r2SCAN+rVV10 run on a-TiO2 (4.1 OH/nm²), tetrakis(dimethylamido)molybdenum adsorbed, supercell area of 1.46 nm² (remark: an electron probably moves on adsorption; one patch of a glass that a learned potential made) finished: shortest nitrogen–titanium distance, from the molecule to the surface = 2.18 Å, shortest molybdenum–oxygen distance, from the molecule to the surface = 2.15 Å, maximum adsorption-induced Mo–N bond stretching in the molecule = 14 %, q_Bader of the adsorbed molecule = 0.88 e